{"compound": "marcasite FeTe₂(010)", "system": "9.4 Å film", "method": "r²SCAN", "remark": "doubtful", "density of states within about 0.2 eV of the Fermi level [states/eV per atom]": 0.524}
{"compound": "H-phase CSTi₂(112̄0)", "system": "7.9 Å film", "experiment": "bulk CSTi2 (MAX phase, P63/mmc): band gap 0 eV (a metal, no gap)", "method": "PBEsol", "theoretical band gap [eV]": 0.00}
{"compound": "ilmenite LiNbO₃(0001)", "system": "18.9 Å film", "experiment": "LiNbO3 (R3c): electron affinity 1.5 eV", "method": "HSE06@PBE", "electron affinity [eV]": 1.99}
{"compound": "GeNi₆Pt₂Si₇", "space_group": "Pm, #6", "system": "Al at the Ni position (site 6 of 6), 16.7% Al", "method": "PBE", "lattice constant a [Å]": 5.123, "lattice constant b [Å]": 3.603, "lattice constant c [Å]": 12.11, "mean distance from the doped site to its 10 nearest neighbours [Å]": 2.710, "change in volume per atom [%]": 5.622}
{"compound": "Bi₂GaO₆Sc", "space_group": "R3, #146", "method": "PBE", "static dielectric constant": 40.1}
{"compound": "antiperovskite BrLi₃O", "space_group": "Pm3̄m, #221", "system": "neutral O vacancy, 40-atom cell, from the pure elements", "method": "PBEsol", "formation energy [eV]": 6.51}
{"compound": "In2SeS", "space_group": "Pmn21", "method": "LDA", "theoretical band gap [eV]": 0.32}
{"compound": "STeW", "space_group": "Pm, #6", "system": "two-dimensional (2D) nanosheet, 2 layers", "method": "optB88-vdW", "cleavage energy [J/m2]": 0.39}
{"compound": "C₅GeSi₆", "space_group": "P1, #1", "system": "neutral Ge on the C site (site 2 of 5), 24-atom cell, from the pure elements", "method": "PET-OMat-S (machine-learned potential)", "formation energy [eV]": 4.10}
{"compound": "monoclinic HfO₂(001)", "system": "7.8 Å film", "method": "PBEsol", "remark": "doubtful: the cells may differ in a second way, such as a distortion that only some of them made, so their differences needn't come from the stated change", "mean distance to the nearest neighbour [Å]": 1.988, "shortest distance between two atoms [Å]": 1.967}
{"compound": "AlGaIn₃P₅", "space_group": "R3m, #160", "system": "Pb at the In position (site 3 of 3), 11.1% Pb", "method": "HSE06", "theoretical widest gap near the Fermi level [eV]": 1.050, "theoretical gap between filled and empty levels [eV]": 0.000}
{"compound": "Al₅InP₆", "space_group": "P3m1, #156", "system": "C at the P position (site 3 of 6), 16.7% C", "method": "RPBE", "theoretical widest gap near the Fermi level [eV]": 0.876, "theoretical gap between filled and empty levels [eV]": 0.000}
{"compound": "SiGe", "space_group": "Iba2", "system": "neutral Si vacancy, 32-atom cell", "method": "GFN1-xTB (tight binding)", "density of states within about 0.4 eV of the Fermi level [states/eV per atom]": 0.305}
{"compound": "ScTe", "space_group": "P63/mmc", "method": "r²SCAN", "density of states within about 0.4 eV of the Fermi level [states/eV per atom]": 0.620}
{"compound": "BaO₆SnSrTi", "space_group": "F4̄3m, #216", "method": "PBE+U", "remark": "doubtful: the cell and its end members may not have kept one structure", "energy of mixing from Ba2TiSnO6 and Sr2TiSnO6 in the Fm-3m structure [meV/atom]": 5.141}
{"compound": "Ni2GeSi", "space_group": "P21/m", "system": "(001) surface, 5.8 Å film", "method": "PET-OMat-S (machine-learned potential)", "surface energy [J/m2]": 1.22}
{"compound": "AlAs₂Ga₂Sb(100)", "space_group": "I4̄m2, #119", "system": "6.3 Å film", "method": "vdW-DF-cx", "remark": "doubtful: it includes the strain energy of another functional's geometry", "surface energy [J/m2]": 0.78}
{"compound": "Al2O3", "space_group": "R-3", "system": "(11-20) surface, 9.6 Å film", "experiment": "Al2O3 (phase not stated): electron affinity 1.92 eV", "method": "PBE0@PBE", "electron affinity [eV]": 2.83}
{"compound": "Ga3Al3As5Sb", "space_group": "P3m1", "system": "Ge substituting for Ga (site 3 of 3), 11.1% Ge", "method": "PBE", "lattice constant a [Å]": 4.121, "lattice constant c [Å]": 20.36, "mean distance from the doped site to its 4 nearest neighbours [Å]": 2.604, "change in volume per atom [%]": 0.561}
{"compound": "ThTl₃(111)", "space_group": "Pm3̄m, #221", "system": "11.0 Å film", "method": "r²SCAN", "remark": "doubtful", "work function [eV]": 3.69}
{"compound": "AlO₆ScY₂", "system": "thin (112̄0)-oriented layer, about 8 Å thick", "method": "HSEsol", "theoretical smallest direct gap [eV]": 5.226}
{"compound": "Al₃As₃GaP", "space_group": "R3m, #160", "system": "neutral Al on the As site (next to 3 Al and 1 Ga), 32-atom cell", "method": "PBE", "remark": "doubtful", "net spin moment of the cell [μB]": 0.143, "largest spin moment on one atom [μB]": 0.014}
{"compound": "Tl2O", "system": "N substituting for O in a sheet, 1 in 12", "method": "PBEsol", "ionization energy [eV]": 4.65}
{"compound": "ordered W₀.₇₅Mo₀.₂₅Si₂", "space_group": "P2/m, #10", "method": "PBE", "density of states within about 0.4 eV of the Fermi level [states/eV per atom]": 0.126}
{"compound": "Cl₂KTl(101̄0)", "space_group": "P3̄m1, #164", "system": "3.7 Å film", "method": "PBEsol", "mean distance to the nearest neighbour [Å]": 2.980, "distance between the film's outermost nuclei [Å]": 1.584, "shortest distance between two atoms [Å]": 2.969}
{"compound": "rock-salt RbBr", "space_group": "Fm-3m", "system": "S substituting for Br, 25% S", "method": "r²SCAN", "lattice constant a [Å]": 6.881, "mean distance from the doped site to its 6 nearest neighbours [Å]": 3.441, "change in volume per atom [%]": -1.970}
{"compound": "As₂BIn", "space_group": "P4̄m2, #115", "method": "PBEsol+D3", "theoretical band gap [eV]": 0.00}
{"compound": "TiGe2O6", "space_group": "C2", "method": "r²SCAN", "volume [Å³/atom]": 15.1}
{"compound": "B2 AlFe(110)", "system": "6.0 Å film", "method": "PW91", "density of states within about 0.2 eV of the Fermi level [states/eV per atom]": 1.232, "spin polarisation near the Fermi level [%]": -68.70, "largest spin moment on one atom [μB]": 1.704}
{"compound": "AgCa", "system": "thin (001)-oriented layer, about 14 Å thick, with Au for the outermost Ag", "method": "PBEsol+D3(BJ)", "work function [eV]": 3.09}
{"compound": "brookite O₂Ti", "space_group": "Pbca, #61", "experiment": "formation enthalpy -941.8 kJ/mol, or -3.254 eV/atom (brookite, 298 K)", "method": "optB88-vdW", "remark": "doubtful: it includes the strain energy of another functional's geometry", "formation energy [eV/atom]": -3.43}
{"compound": "AlO₃V", "space_group": "R3̄, #148", "method": "vdW-DF2", "theoretical band gap [eV]": 0.00}